First-principles data

Compound; Space group; System; Functional; ²⁵Mg NQCC [MHz]; Spin-up minus spin-down electron count in the atom's Voronoi cell [electrons]
magnesium monoxide; #225; Hg-for-Mg substitution, charge -1, spin 1/2, about Oh symmetry, nucleus: Mg with 6 O at 1.93 to 2.13 Å, 4.29 Å from the atom with the most spin, mean of 6 alike; DD-PBE0 on HSE06 geometries; -11.0; 0.007